| crystal | space group | system | method | remark | result |
|---|---|---|---|---|---|
| Zr₆SnBi₂ | No. 157 | neutral bismuth-on-zirconium antisite defect (4-fold site), supercell of 27 atoms | r2SCAN+SOC | - | average DOS within approximately ±0.4 eV of the Fermi level 0.603 states/eV per atom |
| HgSnSe | P3m1 | (11-20) surface, 4.1 Å film | HSE | - | E_vac − E_VBM 5.24 eV |
| AgCu | No. 65 | (001) facet, 4.1 Å slab | EAM (force field) | - | surface energy 1.25 J m⁻² |
| Fe₄Pt | No. 87 | (110) facet, 4.6 Å slab | HISS | doubtful | work function φ 3.59 eV |